AuSr4 (space group P2/m) | HSE06 | V/N: 49.4 Å^3/atom
BiPTe2Br2 (space group Pm) | HSE06+D3(BJ) | highest Γ-point phonon frequency of the simulation cell: 323.7 cm^-1
ordered Sc0.75In0.25N (space group Pmmm) | HSE12 | calculated lowest direct bandgap: 2.173 eV
CoTa2 (space group I4/mcm), biaxially strained by -2% in the (110) plane | r2SCAN (remark: without LO-TO splitting) | top zone-centre optical mode: 351 cm^-1
Ca3PIBr2 (space group P4/mmm) | SevenNet-0 (machine-learned potential) | ΔEf: -1.74 eV per atom
CoAl7 (space group P2/m) | optB88-vdW | calculated band gap: 0.00 eV
YKS2 (space group R-3m), biaxially strained by +2% in the (11-20) plane | r2SCAN+D3(BJ)-ATM | E_strained − E_unstrained: 6.307 meV/atom | mean biaxial stress (tension positive): 1.920 GPa
ordered Cs0.5Rb0.5CaAs (space group P4mm) | PBEsol (remark: without LO-TO splitting) | top zone-centre optical mode: 220 cm^-1
YGe2 (space group P6/mmm), lattice fixed to that of YSi2 | LDA (remark: without LO-TO splitting) | top zone-centre optical mode: 290 cm^-1
Al4ZnCa (space group F-43m) | HSE06 | mean density of states in a window of roughly ±0.2 eV centred on EF: 0.447 states/eV per atom
Cu2NiFe (space group P4mm) | PBEsol | lowest optical phonon frequency at Γ (imaginary shown as negative): 143.0 cm^-1
Pd2PtIn3 (space group P-3m1) | RPA@r2SCAN | formation energy referenced to the Pm-3m phases of PdIn and PtIn: -7.249 meV/atom